compound  symmetry  system  functional  result
RhNiAs  P4/nmm  neutral Rh vacancy, 24-atom cell  r2SCAN  density of states within about 0.4 eV of the Fermi level 0.323 states/eV per atom
Al1 I2 Pd4 Ru1  I4/mmm  neutral Ru-site vacancy (V_Ru), 32-site supercell  PBE  density of states within about 0.4 eV of the Fermi level 0.777 states/eV per atom
Cr1 Cs1 S2  R-3m  P dopant on a S site (P_S), 1/14 substitution  vdW-DF-cx  net spin moment of the cell 20 μB; largest spin moment on one atom 3.140 μB
ordered Ge0.75Si0.25  P-4m2  P dopant on a Si site (P_Si), 1/8 substitution  PBEsol  lattice constant a 3.983 Å; lattice constant c 5.613 Å; mean distance from the doped site to its 4 nearest neighbours 2.425 Å; change in volume per atom 0.444 %